Calculated properties

NiCo3Fe4 (space group Im-3m), -1% uniaxial strain parallel to [111]
functional: GGA-PBE
volume: 11 Å³/atom

HfZrSi2O8 (space group I-4m2)
functional: GGA-PBE
volume: 11 Å³/atom